Simulation summary

tetragonal MoAs [I4_1md] was studied in PBEsol, where its volume equals 15.9 Å³/atom. Within PBEsol, monoclinic Fe2Co2Ni3Pd3 [Pc] (2/2 superlattice) is found to have a volume of 12.0 Å³/atom.